DFT results

HfTaC2 in R-3m, V_{C}[0], 28-atom cell, from the pure elements / PET-OMat-S (machine-learned potential) / E_form: 1.03 eV
Ag2Cu4O7F in P1, middle pair / r2SCAN+rVV10 / DOS within ~0.4 eV of EF: 0.434 states/eV per atom / E_int of the pair (< 0 for attraction): -0.071 eV